First-principles data

Q: What does HSE06 with 15% exact exchange give for monoclinic Gd$_8$Nb$_7$VO$_{32}$ [C2] (share: 15)?
A: The HSE06 band gap with 15% exact exchange is 3.94 eV.